Calculated properties

Q: What does DFT-PBEsol give for Ga4BNP4 [Cm]?
A: The volume per atom is 16.3 Å^3/atom.

Task: estimate the DFT-PBEsol result for Al$_3$Hf$_2$Sc [Imma].
Answer: volume per atom 18.4 Å^3/atom

Task: estimate the MACE-MPA-0 (machine-learned potential) result for InPtRhSc [I$\bar{4}$m2].
Answer: volume per atom 17.2 Å^3/atom

Task: estimate the SevenNet-0 (machine-learned potential) result for MgPbSe$_3$Sn [P3m1].
Answer: volume per atom 26.3 Å^3/atom